Ba3CaRu2O9 in P63/mmc by PBEsol+U (remark: not the ground state) -> largest spin moment on one atom 1.185 μB
Co2Pt5Ni5 in C2/m, Ga(Pt) defect (next to 8 Ni and 4 Pt), on 1 of 15 sublattice sites by HSE06 -> largest spin moment on one atom 2.398 μB
half-Heusler TiPtGe, Lu(Pt) defect, dopant: Lu, 12.5% by r2SCAN (remark: doubtful: the cells may differ in a second way, such as a distortion that only some of them made, so their differences needn't come from the stated change) -> largest spin moment on one atom 1.241 μB
In4P3Sb in Pmm2, v(Sb)^0 defect, periodic cell with 32 atoms by r2SCAN (remark: doubtful: the result may have an error that comes from the set-up or the analysis) -> largest spin moment on one atom 0.072 μB
NiAlS2 in I-42d by HSEsol -> largest spin moment on one atom 0.921 μB
CeNiBi in F-43m by LDA -> largest spin moment on one atom 0.652 μB
KCrS2 (10-10) surface in P-3m1, 12.4 Å thick film by SCAN -> largest spin moment on one atom 3.022 μB
Zr3GeO8 in I-42m, Mo substituting for Ge, 1 in 4 by r2SCAN+D3(BJ) (remark: doubtful: differences from other cells or methods may come from unequal k-meshes, smearings or other settings) -> largest spin moment on one atom 1.155 μB
PaCl4 in I41/amd by mTASK -> largest spin moment on one atom 1.077 μB
MnAu3, (0001)-oriented film, with a thickness of about 9 Å by PBEsol (remark: not the ground state) -> largest spin moment on one atom 4.212 μB
Sr2FeO3 in Immm by HSE06 -> largest spin moment on one atom 3.533 μB [experimental value: Sr2FeO3 (phase not stated): ordered moment = 3.1 μB (for Fe)]
Ni2PtF8, (001)-oriented film, thickness t ≈ 8 Å (ordered-cell indices), Br substitution at the outermost F sites by HSE06 -> largest spin moment on one atom 1.777 μB
BaIrPtO6 in P312 by r2SCAN -> largest spin moment on one atom 1.364 μB
HgFeC4N4S4 in I-4 by r2SCAN -> largest spin moment on one atom 3.361 μB
NbWV2S8 in P3m1 by HISS -> largest spin moment on one atom 1.165 μB
Rb2RuI6 (111) surface in Fm-3m, 6.4 Å thick film by WC -> largest spin moment on one atom 1.399 μB